A15 Ta₃Sn by vdW-DF-cx => density of states within about 0.4 eV of the Fermi energy 1.036 states/eV per atom
rhombohedral Li₃CuCl₄ [R3m, #160] by HISS => average electron effective mass 0.48 m_e
tetragonal MnCo₄Ni₄ [I4/mmm, #139] by r2SCAN => cell volume per atom 11.0 Å³ per atom
tetragonal Mn₂AgAl₃ [P4/mmm, #123], (101) surface plane, 10.7 Å thick film by LDA => work function Φ 4.10 eV
hexagonal CoPtNi₆ [P6̄m2, #187], neutral hydrogen at an interstitial site, calculated in a cell of 24 atoms by rMS-RPBEl => density of states within about 0.4 eV of the Fermi energy 1.244 states/eV per atom, spin polarization P close to the Fermi level -67.66 %, total magnetic moment per cell 18.51 Bohr magnetons, highest spin moment of any atom 2.010 Bohr magnetons
monoclinic Pd₄Cu₃In₂ [C2/m, #12], (010) surface plane, 6.0 Å thick film by HISS (remark: doubtful) => density of states within about 0.2 eV of the Fermi energy 0.363 states/eV per atom
trigonal copper germanium selenide [P31m, #157], neutral copper vacancy defect (site 2 of 2), pure-element reservoirs, 36-atom supercell by HSE06 (remark: doubtful: it includes the strain energy of another functional's geometry) => ΔEf 0.49 eV
monoclinic TiPtSe₄ [C2/m, #12] by r²SCAN+rVV10+SOC (remark: doubtful: it includes the strain energy of another functional's geometry) => E_form -0.83 eV per atom
Hf2ZrRhAu2Al3 [Amm2], neutral Hf-on-Al antisite (site 2 of 2), 36-atom cell by r2SCAN => density of states within about 0.4 eV of the Fermi energy 0.449 states/eV per atom
tetragonal BaLa₃Ag₄ [P4/mmm, #123] by HSE12s => density of states within about 0.4 eV of the Fermi energy 0.793 states/eV per atom
trigonal TaPt₃Se₈ [P3̄m1, #164], chlorine atom occupying a selenium lattice site (site 2 of 4), 1 out of 24 by LDA (remark: doubtful: it includes the strain energy of another functional's geometry) => energy of substitution 0.07 eV
Sn₂PtS₅Se, neutral sulfur vacancy defect (site 3 of 5) in a sheet, calculated in a cell of 27 atoms by optB88-vdW (remark: doubtful) => EA 4.86 eV
tetragonal ordered Sr₀.₈Ca₀.₂S [I4/mmm, #139] by PBEsol => cell volume per atom 25.8 Å³ per atom
hexagonal cesium magnesium iodide [P6₃/mmc, #194], tellurium atom occupying an iodine lattice site, 1 out of 18 by M06-SX => computed max. energy gap near EF 2.521 eV, computed energy gap between occupied and unoccupied states 1.517 eV, total magnetic moment per cell 1 Bohr magnetons, highest spin moment of any atom 0.577 Bohr magnetons [observed: undoped CsMgI3 (CsNiCl3 type, P63/mmc): band gap = 4.8 eV (approximate value)]
trigonal Pt₂In₃ [P3̄m1, #164], iron atom occupying an indium lattice site (6-fold site), doped with 5.56% iron by PBEsol => density of states within about 0.4 eV of the Fermi energy 0.333 states/eV per atom, spin polarization P close to the Fermi level -26.01 %, total magnetic moment per cell 3.643 Bohr magnetons, highest spin moment of any atom 3.215 Bohr magnetons
NbMoAl6 [C2/m], (010) surface, 9.7 Å film by HSE06 => net spin moment 0.03 Bohr magnetons per atom
orthorhombic W₂Co₄NiPt [Cmmm, #65] by PBEsol => cell volume per atom 11.9 Å³ per atom
NpAsTe [P4/nmm], (100) surface, 10.1 Å film by PET-OMat-S (machine-learned potential) => specific surface energy 0.84 J/m2
orthorhombic Fe₆PdNi₅ [Cmmm, #65] by MACE-MPA-0 (machine-learned potential) => E_form -0.04 eV per atom
monoclinic IrNi₇GeSi₇ [Pm, #6] by LDA (remark: doubtful: it includes the strain energy of another functional's geometry) => E_form -0.59 eV per atom
orthorhombic SrMg₂O₃ [Immm, #71], (010) surface plane, 6.2 Å thick film by MVS => ionization energy 4.18 eV
Mg2Si [P-62m], neutral Si vacancy (site 1 of 2), 54-atom cell by r2SCAN => mean outward relaxation of the nearest neighbours around the defect -0.031 Å, max. displacement of host atoms 0.157 Å
Hg4ZnSe2Te3 [R3m], (11-20) surface, 4.4 Å film by HISS (remark: doubtful: it includes the strain energy of another functional's geometry) => specific surface energy 0.10 J/m2
BaScAuSe3 [P21/m] by PET-MAD-S 1.6 (machine-learned potential) (remark: without LO-TO splitting) => highest optical phonon frequency at Γ 250 1/cm